First-principles data

Task: estimate the HSE06 result for Al1 In3 Sb4 (I-42m, no. 121).
Answer: theoretical smallest direct band-gap energy E_g,dir 0.84 eV

Task: estimate the r2SCANh result for S2 Te1 Zn3 (Cc, no. 9).
Answer: theoretical smallest direct band-gap energy E_g,dir 2.65 eV, theoretical band-gap energy (incl. SOC) 2.55 eV, mass per unit volume 4.82 g/cm^3 and energy relative to competing phases 42 meV per atom

Task: estimate the HSE06+D3 result for CdInAlTe4 (I-4).
Answer: theoretical smallest direct band-gap energy E_g,dir 2.12 eV, mass per unit volume 5.70 g/cm^3 and energy relative to competing phases -5 meV per atom

Task: estimate the HSE06 result for O20 Sn7 Ti3 (Cmmm, no. 65).
Answer: theoretical smallest direct band-gap energy E_g,dir 3.70 eV

Q: What does HSE06 give for As1 K1 Zn1 (P63/mmc, no. 194)?
A: The theoretical smallest direct band-gap energy E_g,dir is 1.16 eV.

Q: What does HSE06 give for Na3HgF7 (Cm)?
A: The theoretical smallest direct band-gap energy E_g,dir is 1.16 eV.

Task: estimate the HSE06 result for Cs3NaS2 (P21/m).
Answer: theoretical smallest direct band-gap energy E_g,dir 3.57 eV

Task: estimate the HSE06 result for monoclinic LuAM.
Answer: theoretical smallest direct band-gap energy E_g,dir 5.82 eV